DFT results

1. AlN, carbon atom occupying an aluminum lattice site, neutral, off-center C, 1 unpaired electron: PBEsol d(C–N) for the nearest N atom among the neighbours of C and of its original site 1.47 angstrom, radial force constant for the shortest C–N contact (counting N atoms neighbouring C or its unrelaxed site) 12.5 eV/Å², C–N distance for the 2nd to 3rd nearest N atoms among the neighbors of C and of its initial site 1.48 angstrom, spring constant for stretching between carbon and each of the 2nd through 3rd closest nitrogen atoms adjacent to it or to its initial position 11.8 eV/Å², distance r(C–N) to the 4th nearest N (counting atoms neighbouring C or its site before relaxation) 2.72 angstrom, k_stretch(C–N) for the 4th closest N to C among those adjacent to it or to its initial site -0.1 eV/Å²